crystal, symmetry, case, method, remark, result
quartz (silica), #154, "Zr-Ge pair (Zr_Si–Ge_Si), charge -1, spin 1/2, about C1 symmetry, nucleus: O with 1 Si at 1.59 Å and 1 Ge at 1.83 Å, 1.83 Å from the atom with the most spin", r2SCAN on HSE06 geometries, "a lower, rearranged state exists; in a test radical the isotropic part was over 25% off the all-electron value", ¹⁷O A_iso -145 MHz; ¹⁷O anisotropic hfi parameter (A∥ − a)/2 -20.8 MHz
HfZrO4, Pc, "La on Zr's site next to Ti on Hf's site, polar orthorhombic phase, Hf and Zr in alternate (001) planes, charge -2, spin 1/2, about C1 symmetry, nucleus: O with 1 Ti at 2.10 Å, 2 Zr at 2.13 to 2.26 Å and 1 Hf at 2.21 Å, 2.1 Å from the atom with the most spin", HSE06, -, ¹⁷O A_iso 2.74 MHz; ¹⁷O anisotropic hfi parameter (A∥ − a)/2 -1.63 MHz; electric quadrupole interaction constant eQV_zz/h of O-17 -1.29 MHz; electric field gradient asymmetry parameter 0.38; spin-up minus spin-down electron count in the atom's Voronoi cell 0.013 electrons
m-hafnium oxide, -, "Li-In pair (Li_i–In_Hf), charge +1, spin 1/2, about C1 symmetry, nucleus: O with 3 Hf at 2.04 to 2.12 Å, 2.78 Å from the atom with the most spin", HSE06, -, ¹⁷O A_iso -3.93 MHz; ¹⁷O anisotropic hfi parameter (A∥ − a)/2 -5.05 MHz; electric quadrupole interaction constant eQV_zz/h of O-17 0.66 MHz; electric field gradient asymmetry parameter 0.70; spin-up minus spin-down electron count in the atom's Voronoi cell 0.028 electrons; s-projected spin magnetization within the atom's PAW sphere 0.001 electrons
sapphire (alumina), -, "Al-site Ni, charge 0, spin 1/2, about C1 symmetry, nucleus: O with 1 Ni at 1.87 Å and 3 Al at 1.87 to 2.00 Å, 1.87 Å from the atom with the most spin", DD-PBE0 on HSE06 geometries, -, ¹⁷O A_iso 2.75 MHz; ¹⁷O anisotropic hfi parameter (A∥ − a)/2 6.19 MHz; electric quadrupole interaction constant eQV_zz/h of O-17 -5.66 MHz; spin-up minus spin-down electron count in the atom's Voronoi cell -0.046 electrons